Computed values

- AsOF in Cc, biaxially strained by +1% in the (100) plane: HSE06+D3 distance from F to its farthest first-shell neighbor 1.779 Å
- Al6N3As2Sb in Cm, with the lattice vectors of Ga6N3As2Sb: SOGGA density of electronic states g(E) within roughly 0.4 eV on either side of the Fermi level 0.119 states/eV per atom
- In4GeS3 in I4/mmm, under 0.5 GPa: DFT (r2SCAN) (V − V0)/V0 -0.725 %
- In5AgLa in P4/mmm, biaxially strained by -2.25% in the (001) plane: DFT-PBEsol (remark: doubtful) density of electronic states g(E) within roughly 0.2 eV on either side of the Fermi level 0.431 states/eV per atom
- Co7W in Fm-3m: DFT (r2SCAN) heat of formation 0.15 eV/atom
- Pt3Sc2Ca in P4/mmm, -1.5% strain applied along the [001] axis: DFT (r2SCAN) strain averaged over the two transverse directions 0.483 %
- Mo2VZrN4 in P-1: r²SCAN+rVV10 V/N 10.2 Å3/atom
- C3H5AuClN in P2_1/m, under 2 GPa: GW (G0W0@HSE06) computed minimum direct energy gap 5.687 eV
- ferroelectric orthorhombic ZrO2, (010) biaxial strain, ε∥ = +3%, ε⊥ = 0: DFT (r2SCAN) harmonic mean of the directional hole effective masses 2.230 m_0, strain energy 24.64 meV/atom, direction-averaged in-plane stress σip (positive for tension) 10.16 GPa
- In3Rh2Fe in P4/mmm: DFT-PBEsol (remark: not the ground state) elastic modulus C13 120.1 GPa, elastic modulus C33 149.6 GPa, elastic modulus C44 82.31 GPa, largest on-site spin moment 2.205 μ_B, ν (Hill average) 0.340
- BaTeF6 in C2/m: hybrid DFT (HSE06) computed minimum direct energy gap 5.643 eV
- AlMn2B2 MAB phase: optB88-vdW magnetic moment 0.12 μ_B/atom